According to DFT-HSE06, Ga substituting for As near the interface of Al₂O₃ on In₀.₅Ga₀.₅As(110) (3.1 Å into the In0.5Ga0.5As from interface 1, the upper (110) face of In0.5Ga0.5As against Al2O3, at a site bonded to 2 Ga + 2 In) (remark: one site in one model; shallow levels aren't counted) has a stable charge from the valence band maximum to the conduction band minimum of In₀.₅Ga₀.₅As of 0.00 e.
According to HISS, V_As near the In₀.₅Al₀.₅As/In₀.₅Ga₀.₅As(001) interface, with the In₀.₅Al₀.₅As pseudomorphic (2.2 Å into the In0.5Al0.5As from interface 1, at a site bonded to 2 Al + 2 In) (remark: one site in one model; shallow levels aren't counted) has a stable charge from the valence band maximum to the conduction band minimum of In₀.₅Ga₀.₅As of 1 e.
According to DFT-HSE06, interstitial H near the pseudomorphic In₀.₅Ga₀.₅As/InP(001) interface (3.4 Å into the InP from interface 1, bonded to 1 P at charge +1, bonded to 1 In at charge -1) (remark: one site in one model; shallow levels aren't counted; its depth differs with its charge) has a stable charge from the valence band maximum to the conduction band minimum of In₀.₅Ga₀.₅As of 1 e.